Calculated properties

[r2SCAN] a-InGaZnO4 (cooling rate 270 K/ps), O atom (bonded to 3 In and 1 Ga; 3.26 Å from the defect) at interstitial H (charge -1; as a hydroxyl; nearest metals Ga at 2.5 Å, Zn at 2.6 Å, Zn at 2.7 Å, In at 2.7 Å and Zn at 2.8 Å) (remark: such values missed their lab check; a learned potential made the glass; it may ionize in a larger cell; metals trap two of the electrons, and in HSE06 such forms are almost never as stable as charge +1; includes a lasting rearrangement of the glass): ¹⁷O quadrupole coupling constant (C_Q) = 3.14 MHz, quadrupolar asymmetry = 0.08